DFT results

At the HSE12s level, SnGeSSe3 [#156] shows a calculated smallest direct gap of 1.094 eV.
At the DFT-LDA level, a sheet of PbFI shows a lowest zone-center optical phonon frequency (negative if imaginary) of 42.27 1/cm.
According to DFT (PBEsol), MgZn7O8 [#8] (ε_biax = -1.6% in the (100) plane) has a hole effective mass mh* harmonically averaged over directions of 0.580 m_0, an E(ε) − E(0) of 3.378 meV atom⁻¹ and an average in-plane stress (σxx + σyy)/2 (tensile > 0) of -2.731 GPa.
According to HSE06 hybrid DFT, Ca2SnMg2Se5 [#107] has a calculated E_gap of 0.69 eV.